Computed values

Task: estimate the ωB97M-V/SMD//B3LYP-D4 result for the first intermediate in the aqueous cleavage of the B-O bond of B(OH)F-OSi(OH)3 (a cluster model of borosilicate glass) by water (helped by NH3) (3 further explicit waters, etchant at 1 mol/L, associative path; at this point: adduct).
Answer: Wiberg index of the scissile B–O bond to the leaving group 0.84, IAO atomic charge at the B centre 0.96 e and charge of the departing O atom in the intrinsic atomic orbital basis -0.92 e